formula, space group, method, D(E) averaged from about 0.4 eV below to about 0.4 eV above E_F [states/eV per atom], electron spin polarization in an energy window around E_F [%], highest spin magnetic moment among all atomic sites [μB]
tetragonal ScFeIn, No. 107, r²SCAN, 0.698, -44.25, 2.563